DFT results

SCAN+rVV10 gives Fe3Co8NiPd (space group Cm) a total magnetic moment per atom of 1.82 Bohr magnetons per atom.
r2SCAN+D3(BJ) gives Ga_Hg (site 1 of 2) in Cl6Hg3Se2Zr (space group No. 14) (1 out of 6) a total magnetic moment per cell of 1 μB and a largest local spin magnetic moment μ_spin of 0.260 μB.
PET-OMAD-S (machine-learned potential) gives La2Pd6Sn (space group No. 164) an incompressibility of 108 GPa.
r²SCAN gives AsCaPt(11-20) surface (space group No. 187) (6.3 Å thick film) an average nearest-neighbor distance ⟨dNN⟩ of 2.618 Å, a z_max − z_min of the slab's atomic positions of 4.507 Å and a minimum atomic pair distance r_min of 2.383 Å.
HISS predicts that AlAs5B2Ga2 (space group No. 8) has a computed Eg (direct) of 1.379 eV.
HSE06 gives neutral Va_Te (site 2 of 2) in Cu2GeTe4Tl2 (space group No. 42) (36-atom supercell) (remark: doubtful) a computed widest DOS gap near the Fermi level EF of 0.765 eV and a computed energy of the lowest unoccupied state relative to the highest occupied state of 0.765 eV.
r²SCAN predicts that Ge_S in orthorhombic AgCNS (1 out of 8) has an energy of substitution of 2.01 eV.
BEEF-vdW predicts that Te_As (site 6 of 8) in ordered Ga0.75Al0.25As (space group No. 156) (1 out of 24) (remark: doubtful: it includes the strain energy of another functional's geometry) has an energy of substitution of 0.76 eV.
TM predicts that Al3B2Ga3P8 (space group No. 160) (remark: doubtful: it includes the strain energy of another functional's geometry) has a formation energy per atom of -0.25 eV atom⁻¹.
LDA gives GeP4RuSn3 (space group No. 1) (remark: doubtful: it includes the strain energy of another functional's geometry) an energy relative to the composition-weighted average of Ge4RuP4 and Sn4RuP4 in their P1 forms of 22.49 meV/atom.
LDA gives CMo2Si(11-20) surface (space group No. 187) (8.9 Å thick film) (remark: doubtful: it includes the strain energy of another functional's geometry) a specific surface energy of 2.75 J/m^2.
r²SCAN gives RhRuTi2(1 1 0) surface (space group No. 225) (4.3 Å thick film) an average nearest-neighbor distance ⟨dNN⟩ of 2.513 Å, a z_max − z_min of the slab's atomic positions of 2.152 Å and a minimum atomic pair distance r_min of 2.501 Å.